compound  space group  case  functional  energy difference ΔE with respect to the unstrained lattice [meV/atom]  stress along the uniaxial loading direction (positive for tension) [GPa]
SrZn2F6  P-31m  -1% uniaxial strain along [1-100]  DFT (PBEsol)  0.259  -0.586